Sn₃AuN (space group Pm-3m) | optB86b-vdW | formation enthalpy: 0.4 eV/atom
SrPdAl₃ (space group I4mm) | r²SCAN-L | formation enthalpy: -0.5 eV/atom
Ga₂PSb (space group C2/m) | DFT (r2SCAN) | formation enthalpy: 0.0 eV/atom
BaSiS₃ (space group C2/m) | DFT (PBEsol) | formation enthalpy: -1.4 eV/atom
RbCs5P2 (space group P3m1) | DFT (r2SCAN) | formation enthalpy: -0.3 eV/atom
ZnCd₅S₄Se₂ (space group Cm) | AM05 | formation enthalpy: -0.6 eV/atom
YHfGe (space group P4/nmm) | r²SCAN+SOC | formation enthalpy: -0.8 eV/atom
CdHg₃Se₄ (space group I-42m) | WC (remark: doubtful: it includes the strain energy of another functional's geometry) | formation enthalpy: -0.3 eV/atom
Zr₂NiSi₂ (space group Immm) | DFT (r2SCAN) | formation enthalpy: -0.9 eV/atom
Mg₄HgSe₂Te₃ (space group Imm2) | MACE-MPA-0 (machine-learned potential) | formation enthalpy: -0.9 eV/atom
LaNiCu2 (space group R-3m) | DFT (r2SCAN) | formation enthalpy: -0.1 eV/atom
LaLu₂F₃At₆ (space group Cm) | rVV10 | formation enthalpy: -2.3 eV/atom
BeZn2S2Te (space group Imm2) | BEEF-vdW | formation enthalpy: -0.7 eV/atom
YCu₄Zn₂ (space group I4/mmm) | MS0 (remark: doubtful: it includes the strain energy of another functional's geometry) | formation enthalpy: -0.3 eV/atom
Ga₇N₂P₅ (space group R3m) | hybrid DFT (HSE06) (remark: doubtful: it includes the strain energy of another functional's geometry) | formation enthalpy: -0.3 eV/atom
BaS₂O₆ (space group R3) | SevenNet-0+D3(BJ) (machine-learned potential) | formation enthalpy: -1.9 eV/atom
MgS2 (space group Pa-3) | DFT (LDA) (remark: doubtful: it includes the strain energy of another functional's geometry) | formation enthalpy: -1.1 eV/atom
Li₂ZnGeTe₄ (space group I-42m) | hybrid DFT (HSE06) | formation enthalpy: -0.6 eV/atom
La₅TiAl₂C₂ (space group I4/mmm) | DFT (PBEsol) | formation enthalpy: -0.2 eV/atom
ZrWS₄ (space group P-6m2) | DFT (LDA) (remark: doubtful: it includes the strain energy of another functional's geometry) | formation enthalpy: -1.2 eV/atom
Co₂Ni₄In₂BC (space group I4/mmm) | r²SCAN+rVV10 | formation enthalpy: -0.1 eV/atom
Ta₄RhAu₃ (space group I4/mmm) | optPBE-vdW | formation enthalpy: -0.1 eV/atom
Al₂Ge₂Se₃S (space group Fmm2) | hybrid DFT (HSE06) | formation enthalpy: -0.6 eV/atom
Al₃InO₄ (space group Amm2) | DFT (PBEsol) | formation enthalpy: -2.2 eV/atom